First-principles data

compound, space group, system, method, calculated band gap [eV]
Pt2Al3, P-3m1, -2% uniaxial strain along [11-20], LAK, 0.0